Calculated properties

Crystal	Space group	Case	Functional	Remark	Result
an isolated pair of neutral Al and Hf atoms	-	lowest electronic state found, head-on collision, by centre-of-mass energy	scalar-relativistic r2SCAN	not checked against measurements	distance of closest approach (at 300 eV) 0.774 Å; distance of closest approach (at 1000 eV) 0.547 Å; distance of closest approach (at 3000 eV) 0.3795 Å
Si0.5Ge0.5(100)-(2×1), with one H on each dimer atom, after adsorbing 4.9 HF per nm²	-	1.23 nm² cell	r2SCAN+rVV10	a rebuilt layer, which a real surface needn't reach; one random arrangement of the alloy	mean Bader charge (added F bonded to 1 Si) -0.87 e; mean F-Si bond length (added F bonded to 1 Si) 1.581 Å
SiH3Cl adsorbed on a bare anatase TiO2(101) slab	-	coverage 0.86 per nm², intact	r2SCAN+rVV10	not checked against measurements; at best metastable, as a reacted form is lower in r2SCAN+rVV10	adsorption energy (negative if bound) -0.57 eV
an isolated pair of neutral Y and Hg atoms	-	lowest electronic state found, spin-unrestricted	scalar-relativistic r2SCAN	-	expectation value of S² (0.8 Å apart) 0.77; expectation value of S² (0.9 Å apart) 0.76; expectation value of S² (1 Å apart) 0.76; expectation value of S² (1.1 Å apart) 0.76; expectation value of S² (1.2 Å apart) 3.76; expectation value of S² (1.3 Å apart) 3.76
LaNi2AsN	#63	r2SCAN structure, axes a < c < b	r2SCAN + SOC + Boltzmann transport with a constant mean free path	the same calculation in r2SCAN missed its lab check; a component's sign depends on the scattering that is assumed	ordinary weak-field Hall coefficient at 295 K (negative if electron-like) (field along a) 0.953 ×10⁻¹⁰ m³/C; ordinary weak-field Hall coefficient at 295 K (negative if electron-like) (field along b) -0.301 ×10⁻¹⁰ m³/C; ordinary weak-field Hall coefficient at 295 K (negative if electron-like) (field along c) -1.60 ×10⁻¹⁰ m³/C; ordinary weak-field Hall coefficient at 295 K (negative if electron-like) (averaged over directions) -0.317 ×10⁻¹⁰ m³/C
one Ne atom on free-standing monolayer h-BN with a triangular nine-atom hole (six B and three N) whose 9 rim atoms each carry one H	-	-	RPBE-D3(0) on r2SCAN+rVV10 geometries	r2SCAN+rVV10 missed its lab check on the few such cases measured; partly strain, at r2SCAN+rVV10's lattice constant; only a gas that has settled in a well meets a barrier	energy relative to the free gas (at the transition state for passing through) -0.045 eV
Si(111)/SiO2 interface, model 2	-	Si dangling bond (backed by three Si, a centre of the Pb family) near the interface, 1.6 Å into the Si from interface 1	HSE06	one site in one model	net spin moment (charge state -1) 0.00 μB; length of the Si atom's shortest bond, to Si (charge state -1) 2.368 Å; intrinsic atomic orbital (IAO) charge of the Si atom (charge state -1) -0.26 e
interstitial proton attached to O at the 180° domain wall lying in the (100) plane of the polar o-phase (Pca2₁) of ZrO2	-	with the tetragonal pattern kept and the polar layers in register, charge +1, defect at (0.25, 0.75, 0.25) of the non-polar parent's cell, 3-fold O site, one defect per 51 Å² of wall	r2SCAN+rVV10	-	shortest bond of H (at its best place at the wall) 0.97 Å; Bader charge of H (at its best place at the wall) 0.57 e; shortest bond of H (in its preferred domain) 0.97 Å; Bader charge of H (in its preferred domain) 0.57 e